Simulation summary

- La3ZnO6 in Cmc21: DFT-r2SCAN shear elastic modulus 37 GPa, tensile modulus 99 GPa
- TlTi2OTe2 in P4/mmm: DFT-r2SCAN shear elastic modulus 24 GPa, tensile modulus 62 GPa